First-principles data

According to r2SCAN, LaRh2Cu3 intermetallic (#191) has an electrons per atom (filled shells, La 5d) of 2.2, a band centre from the Fermi level (filled shells, La 5d) of -3.01 eV, an electrons per atom (filled shells, La 4f) of 0.3, a band centre from the Fermi level (filled shells, La 4f) of -1.87 eV, an electrons per atom (filled shells, Rh 4d) of 8.5 and a band centre from the Fermi level (filled shells, Rh 4d) of -2.23 eV. According to r²SCAN+rVV10, ordered AgTe0.5SeS0.5 (#9) has a volume of 23.7 Å³ per atom. According to HSE06, the strontium lanthanum chromium oxide Sr3LaCr2O8 (#38) has a sizes of the largest moments within atomic spheres (Cr) of 2.33 μB. At the r2SCAN level, AgAu12Al6 (R-3) shows an interband ε2 (3 eV) of 8.8 and an interband ε2 (5 eV) of 5.0.